Calculated properties

Compound, System, Method, Remark, Result
"rearranged form of bare monoclinic HfO2(001), after adsorbing 2.8 HCl per nm²", "reaction HCl(g) → HCl(surface, split or whole), 1.05 nm² cell", r²SCAN+rVV10, not checked against measurements, ΔEr averaged over coverage from 0 to this value -2.19 eV; average reaction energy from 0.9 per nm² to this coverage -1.82 eV
Si(110) with one H on every top Si atom after H→Cl exchange of 7.2 per nm², "reaction H(surface) + 1/2 Cl2(g) → Cl(surface) + 1/2 H2(g), 1.25 nm² surface cell", r²SCAN+rVV10, this method missed its lab check on metals, ΔEr averaged over coverage from 0 to this value -1.68 eV